[r2SCAN] melt-quenched amorphous GeAsTe (atomic ratio Ge:As:Te = 23:15:62) (remark: a learned potential made the glass): static relative permittivity εr = 22.3
[r2SCAN] melt-quenched amorphous La–Sr–O (24.9 at.% La, 18.8 at.% Sr and 56.2 at.% O) (remark: a learned potential made the glass): static relative permittivity εr = 19.8
[r2SCAN] melt-quenched amorphous Ta–Zn–O (25.4 at.% Ta, 5.6 at.% Zn and 69 at.% O) (remark: a learned potential made the glass): static relative permittivity εr = 18.0
[r2SCAN] amorphous La51Ti27Zr22 oxide (remark: a learned potential made the glass): static relative permittivity εr = 26.1
[r2SCAN] amorphous Si21Ge7Te72 (remark: a learned potential made the glass): static relative permittivity εr = 13.9
[r2SCAN] melt-quenched amorphous GaGeSe (atomic ratio Ga:Ge:Se = 17:28:55) (remark: a learned potential made the glass): static relative permittivity εr = 16.5
[r2SCAN] melt-quenched amorphous La–Hf–O (34.4 at.% La, 4.7 at.% Hf and 60.9 at.% O) (remark: a learned potential made the glass): static relative permittivity εr = 25.8
[r2SCAN] melt-quenched amorphous Al–Si–P–O (12.5 at.% Al, 11.5 at.% Si, 9.8 at.% P and 66.2 at.% O) (remark: a learned potential made the glass): static relative permittivity εr = 4.33